DFT-HSE06 gives Hᵢ-Ga_Mg in MgO (charge -1, spin 1/2, about C3v symmetry, nucleus: Mg with 1 H at 1.84 Å and 6 O at 2.11 to 2.25 Å, 2.88 Å from the atom with the most spin, mean of 3 alike) (remark: this charge is never the stable one) a ²⁵Mg quadrupolar coupling constant C_Q of -3.42 MHz, an electric field gradient asymmetry parameter of 0.08, an atomic spin population (Voronoi partitioning) of 0.004 electrons, a local s-channel spin population (PAW-sphere projection) of 0.001 electrons, an atomic p spin population ρ_p (PAW sphere) of 0.002 electrons and a d-orbital spin population in the atom's PAW sphere of 0.001 electrons.
r2SCAN on HSE06 geometries predicts that V_Al-Mg_Al in θ-Al₂O₃ (charge -1, spin 3/2, on the Al site with 4 O at a mean 1.77 Å and the Al site with 6 O at a mean 1.93 Å, about Cs symmetry, nucleus: Mg with 6 O at 1.99 to 2.15 Å, part of the defect, 3.56 Å from the atom with the most spin) (remark: the ground state is unsure) has a ²⁵Mg quadrupolar coupling constant C_Q of -4.58 MHz and an atomic spin population (Voronoi partitioning) of -0.001 electrons.